Simulation summary

DFT-PBEsol predicts that La2TaSbO8 (Cm) has a mean distance from Ta to its 6 nearest neighbours of 1.984 Å and a mean distance from Sb to its 6 nearest neighbours of 1.986 Å. DFT-r2SCAN gives the (11-20) surface of Mo3CrN4 (P-6m2) (5.6 Å film) (remark: doubtful) a surface energy of 2.39 J/m². DFT-r2SCAN gives WO3 (Cmcm, orthorhombic) a lattice constant a of 5.468 Å, a lattice constant b of 5.495 Å and a lattice constant c of 7.480 Å. PBE+D3(BJ) predicts that an isolated sheet of BiSbTe3 (C2/m, monoclinic) (1 layer) has a cleavage energy of 0.46 J/m². In experiments on Ag (Fm-3m), the mean surface energy is 1.14 J/m² (crystal-vapour). PBE+D3(BJ) predicts that a (0001)-oriented hcp Ag surface (11.7 Å film) (remark: doubtful: it includes the strain energy of another functional's geometry) has a surface energy of 1.39 J/m². When ScN (Fm-3m) is measured, the band gap is 0.9 eV. GW (G₀W₀@PBE) predicts that zinc-blende ScN has a calculated band gap of 3.39 eV. HSE06@PBE predicts that an isolated sheet of Mo3SSe3Te2 (Cm, monoclinic) (1 layer) has a calculated band gap of 1.91 eV. SevenNet-l3i5 (machine-learned potential) gives TaWCo6 (P-6m2, hexagonal) an elastic constant C44 of 60.55 GPa. PBE+D3(BJ) predicts that a sheet of Sn3GeS4Se4 (P3m1) (1 layer) has a mean electron effective mass of 0.38 electron masses. optB86b-vdW gives a sheet of WSSe (Pm) (3 layers) (remark: doubtful) an ionization potential of 4.45 eV. DFT-PBEsol gives substitutional nitrogen on the sulfur site in a sheet of Pt3SSe5 (1 in 4) a net spin moment of the cell of 1 μB and a largest spin moment on one atom of 0.490 μB. DFT-r2SCAN predicts that a neutral tin-site vacancy (site 1 of 2) in Sn2Si3Ge5 (Cm, monoclinic) (30-atom cell) has a density of states within about 0.4 eV of the Fermi level of 0.196 states/eV per atom. MACE-MPA-0 (machine-learned potential) gives RuNiSi4 (P4/mmm, tetragonal) (remark: doubtful: it relaxed to a cell whose proportions differ from the given one's by over 8%) an elastic constant C44 of 39.35 GPa. DFT-r2SCAN predicts that a (100) film of ZrTiSi2 (about 7 Å thick (on the ordered crystal's own axes)) (remark: doubtful: the average over energy may be far from the value at the Fermi level itself, and can even change the other way) has a density of states within about 0.2 eV of the Fermi level of 0.520 states/eV per atom. PBE+D3(BJ) gives an isolated sheet of SO6I2 (C2/c, monoclinic) (2 layers) an electron affinity of 5.29 eV. DFT-PBEsol predicts that a neutral oxygen-site vacancy (site 7 of 8) in ZrTi3O8 (Pm, monoclinic) (24-atom cell, from the pure elements) has a formation energy of 6.02 eV. r2SCAN+rVV10 predicts that a (001)-oriented WGe2 surface (I4/mmm, tetragonal) (16.4 Å film) has a work function of 4.65 eV. SCAN predicts that a (11-20)-oriented Mg2AsI surface (P3m1, trigonal) (8.2 Å film) (remark: doubtful: it includes the strain energy of another functional's geometry) has a surface energy of 0.52 J/m². PBEsol+D3(BJ) predicts that an isolated sheet of In4Ga2Se3S3 (remark: doubtful) has an ionization potential of 6.06 eV. DFT-PBE predicts that a (111) surface slab of Mg2Ge (about 11 Å thick) has an electron affinity of 2.79 eV. r2SCAN+rVV10 predicts that Al2AsN (P4/mmm, tetragonal) has a volume of 13.5 Å³ per atom. In the lab, AlAs (F-43m) shows a band gap of 2.16 eV (approximate). DFT-HSE06 predicts that wurtzite AlAs (P63mc) has a calculated band gap of 2.43 eV. PW91 predicts that substitutional aluminum on the silicon site in SnGe3Si2N8 (Imm2, orthorhombic) (1 in 4) (remark: doubtful) has a net spin moment of the cell of 0.333 μB and a largest spin moment on one atom of 0.029 μB. DFT-r2SCAN gives the (0001) facet of ecandrewsite (ZnTiO3) (4.6 Å film) (remark: doubtful: it includes the strain energy of another functional's geometry) a surface energy of 0.79 J/m².